Calculations on ordered Mg0.5Zn0.5Cl2 (C2/m, #12) with PBE+D3(BJ) yield an a of 11.92 Å, a b of 3.589 Å, a lattice constant c of 6.211 Å, a D_calc of 2.938 g cm⁻³, an avg. NN distance rNN of 2.480 Å and a conventional unit-cell parameter β of 99.97 °.
With rev-vdW-DF2, we obtain for Si4C3Ge (P3m1, #156) (at 4.5 GPa) an a of 3.016 Å, a lattice constant c of 12.78 Å, a D_calc of 3.646 g cm⁻³, an avg. NN distance rNN of 1.940 Å, a shortest Si–X distance (X in the first shell) of 1.856 Å and a distance from Si to its farthest first-shell neighbor of 1.893 Å.
Calculations on ordered In0.5Ga0.5Se (I222, #23) with PBEsol yield an a of 6.478 Å, a b of 7.738 Å, a lattice constant c of 7.798 Å, a D_calc of 5.821 g cm⁻³, an avg. NN distance rNN of 2.659 Å and a shortest Ga–X distance (X in the first shell) of 2.443 Å.
Calculations on MgZn2O3 (Imm2) with PBEsol yield an a of 3.234 Å, a b of 9.664 Å, a lattice constant c of 4.529 Å, a D_calc of 4.763 g cm⁻³, an avg. NN distance rNN of 1.967 Å and a shortest Mg–X distance (X in the first shell) of 1.961 Å.
Calculations on SnSi2Ge3 (Imm2, #44) (ε_[010] = -2%, uniaxial) with LDA yield an a of 4.018 Å, a b of 11.79 Å, a lattice constant c of 5.728 Å, a D_calc of 4.808 g cm⁻³, an avg. NN distance rNN of 2.399 Å and a shortest Si–X distance (X in the first shell) of 2.361 Å.
Calculations on Rb3Mn2O4 (Cmcm, #63) with PBE+U yield an a of 6.449 Å, a b of 10.40 Å and a lattice constant c of 11.05 Å.
Calculations on Hf4CP4 (I4/mmm, #139) with PBEsol yield an a of 4.534 Å, a lattice constant c of 20.23 Å, a D_calc of 6.786 g cm⁻³ and an avg. NN distance rNN of 2.419 Å.
In the lab, unstrained ZnS (SiC-type polytype, c = 46.79 A, R3m) shows a = 3.822, c = 46.79 Å. In the lab, unstrained ZnS (wurtzite, P63mc) shows a density of 4 g/cm³ (293 to 298 K). With PBE, we obtain for 15R-zinc sulphide ((0001) plane strained biaxially by -1%) an a of 3.810 Å, a lattice constant c of 47.50 Å, a D_calc of 4.064 g cm⁻³, an avg. NN distance rNN of 2.344 Å, a shortest Zn–X distance (X in the first shell) of 2.344 Å and a distance from Zn to its farthest first-shell neighbor of 2.358 Å.